First-principles data

r2SCAN+rVV10 gives the etch step (*C)2(*CH)CH + HCl(g) → (*C)2CHCl + *CH2 (HCl breaking the C-C dimer bond) on diamond(100)-(2×1), with one H on each dimer atom (1.01 nm² cell) (remark: the saddle covers only a later part of the step; charges from the smooth valence density) an atoms-in-molecules charge on the reacting chlorine atom in the transition structure of -0.63 e and an atoms-in-molecules charge on the reacting hydrogen atom in the transition structure of 0.07 e. r2SCAN+rVV10 predicts that rock salt GaN with Li on 12.5% of the cation sites and Si on 25% of the cation sites (stress-free, one quasi-random Ga30Si12Li6N48 cell) has an ECN(Ga) of 5.4, an average length of bonds to Ga of 2.067 Å, an ECN(Li) of 5.6, an average length of bonds to Li of 2.168 Å, an ECN(Si) of 5.3 and an average length of bonds to Si of 1.894 Å.